parallel bilayer of GaSe-type InTe in AbbA AbbA stacking, stacking order: bottom → top, anions: uppercase / optB86b-vdW (remark: not checked against measurements; sensitive to the choice of valence shells) / stacking energy relative to AbbA BccB: 110.67 meV per unit cell / vdW gap d_vdW (atomic plane to atomic plane): 4.120 Å